Computed values

r²SCAN gives Li on CdZnTe2(001) a specific interface energy γi of -3.12 J m-2. r²SCAN predicts that a Cd contact on H-terminated diamond(100) has a specific interface energy γi of 0.42 J m-2. r²SCAN gives W on H-terminated diamond(001) a specific interface energy γi of 4.01 J m-2. r²SCAN predicts that a LaPd5 contact on Si(111) has a specific interface energy γi of -1.34 J m-2. r²SCAN gives Ca2In on InAlAs2(001) a specific interface energy γi of -1.24 J m-2. r²SCAN predicts that a HfCo2 contact on ZnO(10-10) has a specific interface energy γi of -1.04 J m-2. r²SCAN predicts that a VN contact on AlGaAs2(001) has a specific interface energy γi of 1.20 J m-2. r²SCAN gives a NiSb contact on InAlAs2(001) a specific interface energy γi of 0.82 J m-2. r²SCAN predicts that a NbN contact on CdZnTe2(110) has a specific interface energy γi of 1.22 J m-2. r²SCAN predicts that a LuSi contact on GaN(000-1) has a specific interface energy γi of 0.37 J m-2. r²SCAN predicts that an Yb3Ge5 contact on SiGe(110) has a specific interface energy γi of 0.50 J m-2. r²SCAN gives a VN contact on GaAs(100) a specific interface energy γi of 1.20 J m-2. r²SCAN gives a MoN contact on β-Ga2O3(-201) a specific interface energy γi of 1.27 J m-2. r²SCAN gives a CuSe2 contact on Ge(111) a specific interface energy γi of 0.01 J m-2. r²SCAN gives a MoN contact on H-terminated diamond(100) a specific interface energy γi of 0.70 J m-2. r²SCAN gives a Dy contact on AlGaAs2(001) a specific interface energy γi of -2.92 J m-2.